1. elementary step CH2OH* + * → CH2* + OH* on Ru(10-15): harmonic transition-state theory on optB88-vdW//rev-vdW-DF2 (remark: the same calculation in rev-vdW-DF2 missed its lab check on barriers) log10(kf/s⁻¹) at 200 °C 8.8, log10(kf/s⁻¹) at 300 °C 9.6, log10(kf/s⁻¹) at 400 °C 10.2, log10 kb (s⁻¹ per site, unit coverages) at 300 °C 0.1
2. an antiparallel bilayer of SnSe2 sliding from AbC AcB to AbC BaC stacking, under a vertical pressure of 2 GPa, sites lettered from the bottom, anions in capitals: LDA (remark: not checked against measurements) 2D elastic tensor component C11 of one layer 67.7 N/m, 2D elastic tensor component C12 of one layer 17.0 N/m
3. wurtzite GaN co-doped with Mg (16.7% of cation sites) and Ti (16.7% of cation sites), (0001) film, biaxial strain ε = 0%, one quasi-random cation arrangement in a Ga32Mg8Ti8N48 cell: LDA (remark: not checked against measurements) lattice parameter a 3.203 Å, unit-cell dimension along the c axis 5.137 Å
4. shorted metal-ferroelectric-metal structure of Pca2_1 Hf0.5Zr0.5O2(111) with Ru(0001) as top and bottom electrodes, 6 cation planes thick, ordered alloy, hcp Ru strained to fit the film, abrupt single-domain model, polarization counted from cubic fluorite, with Y in place of all the outermost cations and 1/2 O removed for each outermost cation at its top interface, polarized away from the top interface: r2SCAN+rVV10 (remark: not checked against measurements) out-of-plane electric field in the film (negative when opposite to the polarization) -3.6 MV/cm
5. InSb-I, interstitial O, each chemical potential set to the energy per atom of the pure element: r2SCAN+rVV10 with HSE06 band edges (remark: an unsure finite-size correction; a lower state may be missing; not checked against measurements) defect formation energy at mid-gap -1.03 eV, equilibrium charge state for a mid-gap Fermi level 0.00 e
6. MIM structure with a monoclinic HfO2(010) dielectric and TiN(001) electrodes, interstitial H (1.7 Å into the monoclinic HfO2(010) from the electrode's outer plane; nearest its centre are H at 0.0 Å, Ti at 1.8 Å and Hf at 2.1 Å) in a stack: PBEsol on r2SCAN geometries (remark: atoms' shifts narrowly missed their lab check; one small model of the interface; the stack has a lower, rebuilt form; includes a wider rearrangement of the stack; atoms move off their sites) defect-induced O 1s core-level binding-energy shift without final-state effects, for an individual atom 2.6 Å from the defect centre -0.09 eV, defect-induced N 1s core-level binding-energy shift without final-state effects, for an individual atom 2.6 Å from the defect centre 0.31 eV, defect-induced O 1s core-level binding-energy shift without final-state effects, for an individual atom 2.7 Å from the defect centre 0.64 eV, defect-induced N 1s core-level binding-energy shift without final-state effects, for an individual atom 2.7 Å from the defect centre -0.03 eV, defect-induced N 1s core-level binding-energy shift without final-state effects, for an individual atom 2.9 Å from the defect centre -0.32 eV, defect-induced O 1s core-level binding-energy shift without final-state effects, for an individual atom 3.1 Å from the defect centre -0.09 eV
7. La-substituted Al0.75Sc0.25N in the layered hexagonal phase, kept flat, with La at 16.7% cation-site occupancy, wz (0001) in-plane lattice, ε∥ = -2%, 1 SQS, Al28Sc12La8N48: r2SCAN+rVV10 (remark: not checked against measurements) energy relative to the wurtzite film 381.8 meV per formula unit
8. isolated system of one neutral germanium atom and one neutral selenium atom, state: lowest found, energy reference: free atoms: scalar-relativistic LDA (remark: not checked against measurements) energy relative to the separated atoms at R = 1.2 Å 43.13 eV, energy relative to the separated atoms at R = 1.3 Å 25.65 eV, energy relative to the separated atoms at R = 1.4 Å 13.99 eV, energy relative to the separated atoms at R = 1.5 Å 6.209 eV, energy relative to the separated atoms at R = 1.6 Å 1.081 eV, energy relative to the separated atoms at R = 1.8 Å -4.281 eV
9. gaseous AsCl2(OEt), name: dichloro(ethoxy)arsine: CCSD(T)//ωB97X-D3(BJ) (remark: not checked against measurements; the ion is at best metastable) ionization energy (adiabatic) 9.87 eV
10. clean Si(001)-2×1, with one Sb atom just under the site, reaction AsH3(g) → AsH2* + H* (dissociative adsorption) at the two atoms of one dimer (bare Si and bare Si), 2.36 nm² cell: r2SCAN+rVV10 (remark: not checked against measurements) energy of the product relative to the separated reactants -2.28 eV, energy change from the separated reactants to the product, at the best site located -2.49 eV
11. O-deficient site (V_O) with 2 H added, close to the a-HfO2/a-In3GaZn2O8 interface, d_int = 0.5 Å (in a-In3GaZn2O8, from interface #2): r2SCAN (remark: one site in one model; one charge is only metastable; the glass itself may hold the carrier; the passivant doesn't stay bonded at the defect; the defect moves or rebonds away from this site; its depth differs with its charge; the same calculation in HSE06 missed its lab check) (+4/+2) charge transition level above the a-In3GaZn2O8 VBM 1.31 eV
12. amorphous InGaZnO4 cooled from the melt at 270 K/ps, O atom (bonded to 2 In and 1 Ga; 3.95 Å from the defect) at interstitial H (charge -1; as H on metal; nearest metals Zn at 1.7 Å, In at 1.8 Å, Zn at 2.9 Å, Ga at 3.2 Å and In at 3.4 Å): HSE06 on r2SCAN geometries (remark: such values missed their lab check; a learned potential made the glass; usually not the lowest form at this charge; includes a lasting rearrangement of the glass) oxygen-17 quadrupolar coupling C_Q 4.94 MHz
13. wurtzite InN, F replacing N, direction-averaged, q = +2, n_def = 1e20 cm⁻³, carrier-phonon scattering not included: HSE06 (partly with r2SCAN force constants) + T-matrix and Boltzmann transport (remark: the same calculation in r2SCAN missed its lab check on dopants that give free carriers; the defect's scattering is probably a little low) kL (T = 300 K, boundary scattering length 20 nm) 9.35 W/m·K, kL (T = 300 K, boundary scattering length 100 nm) 18.6 W/m·K, kL (T = 300 K, boundary scattering length 1000 nm) 33.3 W/m·K
14. an O vacancy near the interface of amorphous HfO2 on amorphous Al2O3, 1.9 Å into the amorphous Al2O3 from interface 1, total charge 0, reaction: the O vacancy + H2 → 2 H on its cations: r2SCAN+rVV10 (remark: one path at one site in one model; not checked against measurements) EIS relative to neutral site + H2(g) -0.29 eV, saddle-point energy relative to the neutral site and H2 at infinite separation 0.50 eV, relative energy of the final state (zero: separated neutral site and H2 gas molecule) -1.53 eV
15. orthorhombic LaPtSi2 in Cmcm, r2SCAN-optimized geometry with lattice parameters c < a < b: r2SCAN ballistic-limit conductance per cross-sectional area, current crossing the (111) plane 0.474 ×10¹⁵ S/m²
16. bare Ta(110), O atom (in C8H10O2Ru; bonded to C, and to 3 Ta of the surface; one of 2 alike) of the adsorbed product of the step Ru(dmbd)(CO)3 → Ru(dmbd)(CO)2* + CO* (dmbd = 2,3-dimethylbutadiene), coverage 0.81 per nm²: PBEsol ΔSCF on r2SCAN+rVV10 geometries (remark: not checked against measurements; the product may have lower forms) work-function-corrected O 1s binding-energy shift (φ of the adsorbate-free surface added) relative to C-bound O in the free Ru(dmbd)(CO)3 molecule -1.96 eV